atomic Cl adsorbed on bare α-quartz SiO2(0001), closed by siloxane bridges, surface concentration 0.70E14 cm-2
functional: r2SCAN+rVV10
substrate deformation energy E_def,sub: 0.01 eV
interaction energy of the deformed adsorbate and surface: -0.23 eV
change in nonlocal dispersion energy on adsorption: -0.09 eV
ΔZPE of adsorption: 0.01 eV